Relaxed structures from a DFT study of these cases:
- a 2-atom Ti cluster on monolayer MoTe2
- a single Ti adatom on monolayer MoTe2
- a 3-atom Ti cluster on monolayer MoTe2
- a 4-atom Ti cluster on monolayer MoTe2
- a 5-atom Ti cluster on monolayer MoTe2
- a 6-atom Ti cluster on monolayer MoTe2

They can include metastable forms and reference structures, such as a clean host or a free molecule. Learned potentials proposed many of the starting structures, and made any amorphous part.

A slab (Mo16Te32Ti6, net moment 2 μB), relaxed in r2SCAN+rVV10:
54
Lattice="14.1584 0 0 7.0792 12.2615 0 0 0 22.1" pbc="T T F"
Te 7.033 4.09 1.927
Te 5.302 7.127 1.919
Te 12.347 7.164 1.889
Te 7.087 10.244 1.946
Te 10.605 10.241 1.949
Te 1.793 0.999 1.975
Te 5.325 0.998 2.036
Te 8.85 1.02 2.007
Te 3.535 4.08 2.035
Te 10.677 4.093 1.99
Te 8.845 7.15 1.951
Te 14.132 10.201 2.018
Te 17.697 10.197 2.008
Te 12.394 1.044 2.088
Te 14.191 4.107 2.139
Te 15.913 7.145 2.072
Mo 8.821 3.165 3.712
Mo 7.057 6.13 3.738
Mo 5.396 9.122 3.736
Mo 8.848 9.209 3.736
Mo 1.856 2.928 3.845
Mo 5.338 3.067 3.802
Mo 3.632 6.146 3.813
Mo 10.645 6.177 3.755
Mo 13.978 6.284 3.821
Mo 12.285 9.129 3.752
Mo 15.905 9.231 3.811
Mo 10.602 12.229 3.81
Mo 14.177 12.236 3.804
Mo 17.676 12.238 3.802
Mo 7.149 12.251 3.811
Mo 12.348 3.078 3.886
Te 8.868 1.217 5.548
Te 14.243 4.154 5.545
Te 8.826 7.171 5.519
Te 17.846 10.109 5.517
Te 5.326 1.008 5.615
Te 3.583 4.09 5.604
Te 7.075 4.13 5.566
Te 10.505 4.178 5.61
Te 5.373 7.14 5.605
Te 15.925 7.162 5.598
Te 13.981 10.139 5.614
Te 7.119 10.18 5.563
Te 10.574 10.19 5.577
Te 12.467 0.922 5.704
Te 1.798 0.961 5.677
Te 12.284 7.183 5.675
Ti 17.376 12.079 7.224
Ti 12.319 3.177 7.296
Ti 15.939 9.607 7.294
Ti 14.593 12.086 7.342
Ti 9.902 2.283 8.021
Ti 12.297 0.961 8.422

A slab (Mo16Te32Ti6, net moment 6 μB), relaxed in r2SCAN+rVV10:
54
Lattice="14.1584 0 0 7.0792 12.2615 0 0 0 22.1" pbc="T T F"
Te 12.388 0.905 1.868
Te 16.028 7.209 1.871
Te 1.75 1.009 1.993
Te 5.294 1.03 2.031
Te 8.86 1.004 1.968
Te 3.54 4.111 1.994
Te 7.059 4.105 1.994
Te 14.132 4.102 2.036
Te 8.811 7.174 1.984
Te 10.593 10.226 1.994
Te 14.179 10.219 1.968
Te 17.709 10.21 2.027
Te 10.625 4.11 2.059
Te 5.331 7.139 2.053
Te 12.373 7.137 2.061
Te 7.102 10.206 2.054
Mo 12.338 2.78 3.737
Mo 14.38 6.315 3.739
Mo 10.65 0.025 3.791
Mo 14.105 0.035 3.806
Mo 1.833 3.029 3.776
Mo 8.775 3.018 3.765
Mo 5.302 3.099 3.808
Mo 7.12 6.116 3.842
Mo 10.471 6.216 3.837
Mo 17.642 6.16 3.807
Mo 5.317 9.191 3.823
Mo 8.884 9.167 3.842
Mo 15.92 9.156 3.792
Mo 12.392 9.288 3.766
Mo 14.189 12.245 3.779
Mo 10.585 12.251 3.808
Te 14.056 4.143 5.272
Te 10.592 3.995 5.504
Te 12.454 7.225 5.505
Te 1.743 1.003 5.621
Te 5.316 1.018 5.564
Te 8.842 1.003 5.587
Te 3.543 4.119 5.622
Te 7.083 4.06 5.617
Te 5.308 7.142 5.595
Te 7.089 10.225 5.593
Te 10.644 10.229 5.617
Te 14.172 10.235 5.588
Te 17.682 10.227 5.576
Te 12.38 0.946 5.718
Te 8.814 7.172 5.749
Te 15.99 7.198 5.72
Ti 11.007 5.909 7.336
Ti 15.593 3.258 7.351
Ti 12.619 3.438 7.481
Ti 13.958 5.758 7.465
Ti 14.326 4.007 9.39
Ti 12.209 5.231 9.441

A slab (Mo16Te32Ti6, net moment 4 μB), relaxed in r2SCAN+rVV10:
54
Lattice="14.1584 0 0 7.0792 12.2615 0 0 0 22.1" pbc="T T F"
Te 1.843 1.07 1.845
Te 5.312 7.058 1.836
Te 8.78 1.059 1.905
Te 5.306 0.997 2.049
Te 3.522 4.1 2.032
Te 7.09 4.088 2.036
Te 10.624 4.079 1.999
Te 14.169 4.094 1.976
Te 8.84 7.127 1.979
Te 15.937 7.158 1.992
Te 10.633 10.235 1.987
Te 14.164 10.218 2.007
Te 12.398 0.987 2.075
Te 12.389 7.172 2.062
Te 7.053 10.241 2.07
Te 17.716 10.236 2.068
Mo 3.43 0.016 3.791
Mo 10.408 0.118 3.788
Mo 0.258 0.205 3.786
Mo 8.877 3.017 3.809
Mo 15.885 3.007 3.779
Mo 5.304 3.068 3.801
Mo 12.414 3.124 3.789
Mo 10.588 6.107 3.808
Mo 14.201 6.109 3.806
Mo 3.59 6.202 3.788
Mo 7.008 6.187 3.792
Mo 5.242 8.874 3.76
Mo 8.942 9.137 3.774
Mo 15.889 9.169 3.808
Mo 12.398 9.258 3.827
Mo 14.221 12.25 3.816
Te 7.003 10.231 5.225
Te 12.354 1.004 5.498
Te 3.509 4.111 5.542
Te 17.725 10.246 5.517
Te 5.304 1 5.551
Te 7.087 4.087 5.561
Te 10.638 4.077 5.605
Te 14.169 4.089 5.617
Te 8.826 7.109 5.613
Te 15.939 7.147 5.612
Te 12.398 7.152 5.568
Te 14.176 10.215 5.633
Te 8.794 1.056 5.716
Te 10.596 10.242 5.673
Te 1.888 1.096 5.79
Te 5.316 7.041 5.755
Ti 7.059 11.955 7.232
Ti 8.388 9.336 7.368
Ti 5.604 9.399 7.369
Ti 18.727 11.722 7.864
Ti 9.487 11.45 8.034
Ti 6.928 10.506 9.279

A slab (Mo16Te32Ti6, net moment 2 μB), relaxed in PBEsol:
54
Lattice="13.9651 0 0 6.9826 12.0942 0 0 0 21.7983" pbc="T T F"
Te 12.215 7.045 1.808
Te 1.755 1.014 1.941
Te 6.945 4.026 1.861
Te 10.528 4.021 1.937
Te 5.222 7.028 1.88
Te 8.724 7.045 1.873
Te 6.984 10.115 1.878
Te 10.462 10.11 1.892
Te 13.945 10.077 1.946
Te 17.461 10.071 1.942
Te 5.275 0.985 1.987
Te 8.736 0.997 1.968
Te 3.488 4.022 1.954
Te 13.954 4.022 2.026
Te 15.698 7.09 1.986
Te 12.21 1.031 2.06
Mo 5.267 3.038 3.749
Mo 8.691 3.121 3.672
Mo 3.522 6.047 3.747
Mo 6.973 6.023 3.685
Mo 10.524 6.096 3.669
Mo 13.856 6.133 3.729
Mo 5.314 9.014 3.688
Mo 12.142 8.971 3.675
Mo 8.713 9.072 3.668
Mo 3.484 0 3.757
Mo 1.795 2.984 3.78
Mo 15.692 9.141 3.753
Mo 14.001 12.048 3.776
Mo 17.422 12.045 3.778
Mo 7.044 12.073 3.773
Mo 12.189 3.056 3.857
Te 8.761 1.201 5.529
Te 6.977 4.07 5.545
Te 14.051 4.107 5.548
Te 5.282 7.026 5.534
Te 8.728 7.064 5.462
Te 17.609 9.933 5.52
Te 7.029 10.03 5.535
Te 10.432 10.042 5.505
Te 1.766 0.995 5.609
Te 5.263 0.993 5.575
Te 3.53 4.041 5.566
Te 10.351 4.141 5.621
Te 12.159 7.037 5.593
Te 15.696 7.096 5.552
Te 13.733 9.962 5.591
Te 12.269 0.927 5.65
Ti 12.17 3.174 7.249
Ti 15.659 9.508 7.204
Ti 17.113 11.853 7.213
Ti 14.499 11.809 7.273
Ti 9.831 2.329 7.888
Ti 12.027 1.088 8.334

A slab (Mo16Te32Ti6, net moment 2 μB), relaxed in rev-vdW-DF2:
54
Lattice="14.1524 0 0 7.0762 12.2564 0 0 0 22.0907" pbc="T T F"
Te 7.04 4.08 1.906
Te 5.293 7.122 1.924
Te 8.842 7.138 1.917
Te 12.383 7.144 1.859
Te 7.078 10.246 1.917
Te 10.607 10.242 1.937
Te 1.78 1.027 1.985
Te 5.345 1 2.027
Te 8.85 1.014 2.013
Te 3.533 4.079 1.999
Te 10.662 4.077 1.982
Te 15.904 7.185 2.033
Te 14.135 10.214 1.992
Te 17.698 10.204 1.984
Te 12.373 1.041 2.103
Te 14.138 4.08 2.067
Mo 8.806 3.162 3.726
Mo 7.064 6.102 3.735
Mo 10.669 6.178 3.718
Mo 5.389 9.136 3.737
Mo 12.312 9.098 3.729
Mo 8.828 9.196 3.716
Mo 3.535 0 3.805
Mo 1.811 3.028 3.828
Mo 5.334 3.079 3.798
Mo 3.567 6.131 3.797
Mo 14.043 6.21 3.786
Mo 15.906 9.265 3.804
Mo 7.14 12.228 3.819
Mo 14.184 12.212 3.827
Mo 17.654 12.204 3.825
Mo 12.352 3.098 3.903
Te 8.846 7.16 5.515
Te 5.33 1.012 5.628
Te 8.879 1.205 5.593
Te 3.571 4.095 5.62
Te 7.065 4.125 5.598
Te 14.231 4.154 5.613
Te 5.353 7.12 5.589
Te 12.321 7.137 5.647
Te 15.908 7.19 5.607
Te 17.843 10.071 5.578
Te 7.124 10.163 5.59
Te 10.571 10.178 5.557
Te 12.439 0.937 5.706
Te 1.794 1.008 5.658
Te 10.495 4.188 5.678
Te 13.931 10.107 5.666
Ti 12.313 3.198 7.327
Ti 15.882 9.663 7.299
Ti 17.358 12.019 7.282
Ti 14.741 11.948 7.389
Ti 9.98 2.324 7.998
Ti 12.202 1.103 8.425

A slab (Mo16Te32Ti6, net moment 2 μB), relaxed in PBEsol:
54
Lattice="13.9651 0 0 6.9826 12.0942 0 0 0 21.7983" pbc="T T F"
Te 5.238 7 1.821
Te 1.792 1.032 1.857
Te 8.705 1.007 1.896
Te 3.483 4.047 1.945
Te 10.477 4.035 1.913
Te 13.97 4.042 1.906
Te 8.719 7.045 1.91
Te 15.716 7.069 1.921
Te 10.478 10.088 1.919
Te 5.233 0.975 1.978
Te 12.214 1.007 1.964
Te 6.993 4.02 1.959
Te 12.222 7.081 1.979
Te 6.96 10.096 2.046
Te 13.971 10.064 1.954
Te 17.455 10.092 1.961
Mo 10.39 0.047 3.747
Mo 0.116 0.2 3.749
Mo 5.225 3.02 3.739
Mo 8.768 2.987 3.741
Mo 15.685 3 3.716
Mo 12.23 3.071 3.719
Mo 10.448 6.032 3.734
Mo 14.002 6.034 3.74
Mo 6.937 6.083 3.731
Mo 17.486 6.105 3.727
Mo 5.12 8.851 3.724
Mo 8.843 9.005 3.747
Mo 15.707 9.046 3.758
Mo 12.205 9.125 3.77
Mo 10.401 12.079 3.757
Mo 14.013 12.075 3.759
Te 6.925 10.086 5.237
Te 5.242 0.992 5.522
Te 12.154 1.05 5.545
Te 6.992 4.014 5.51
Te 3.469 4.057 5.506
Te 12.226 7.05 5.52
Te 8.707 1.02 5.608
Te 10.492 4.036 5.55
Te 13.972 4.033 5.553
Te 8.71 6.984 5.563
Te 15.72 7.045 5.566
Te 13.979 10.065 5.576
Te 17.457 10.104 5.59
Te 1.857 1.085 5.671
Te 5.247 6.951 5.656
Te 10.46 10.099 5.673
Ti 6.988 11.881 7.193
Ti 5.545 9.215 7.343
Ti 8.271 9.159 7.344
Ti 18.623 11.427 7.974
Ti 9.261 11.207 8.081
Ti 6.916 10.454 9.209

A slab (Mo16Te32Ti6, net moment 2 μB), relaxed in rev-vdW-DF2:
54
Lattice="14.1524 0 0 7.0762 12.2564 0 0 0 22.0907" pbc="T T F"
Te 8.818 1.026 1.937
Te 1.822 1.052 1.888
Te 5.307 7.089 1.864
Te 5.302 0.992 2.023
Te 12.383 1.016 2.017
Te 3.529 4.098 1.991
Te 7.084 4.076 2.001
Te 10.618 4.085 1.962
Te 14.159 4.096 1.955
Te 8.838 7.135 1.954
Te 12.386 7.172 2.024
Te 15.927 7.16 1.968
Te 10.621 10.227 1.97
Te 14.156 10.202 1.997
Te 17.687 10.228 2.013
Te 7.055 10.236 2.073
Mo 10.516 0.056 3.799
Mo 0.146 0.204 3.796
Mo 8.876 3.03 3.793
Mo 15.898 3.034 3.769
Mo 5.296 3.065 3.79
Mo 12.397 3.111 3.774
Mo 10.59 6.111 3.786
Mo 14.19 6.115 3.795
Mo 3.567 6.18 3.779
Mo 7.031 6.162 3.782
Mo 5.199 8.965 3.769
Mo 8.951 9.127 3.789
Mo 12.375 9.242 3.82
Mo 15.909 9.166 3.808
Mo 14.199 12.24 3.81
Mo 10.534 12.252 3.808
Te 7.017 10.224 5.288
Te 5.312 1.008 5.577
Te 12.332 1.052 5.596
Te 3.517 4.108 5.566
Te 7.083 4.07 5.571
Te 10.631 4.086 5.607
Te 14.16 4.087 5.612
Te 8.83 7.083 5.614
Te 12.389 7.144 5.58
Te 15.931 7.14 5.624
Te 14.164 10.204 5.635
Te 17.695 10.238 5.631
Te 8.817 1.04 5.668
Te 1.877 1.101 5.74
Te 5.313 7.049 5.711
Te 10.596 10.233 5.717
Ti 7.081 12.017 7.277
Ti 8.367 9.281 7.429
Ti 5.624 9.354 7.424
Ti 18.898 11.558 8.08
Ti 9.36 11.327 8.183
Ti 7.009 10.572 9.315
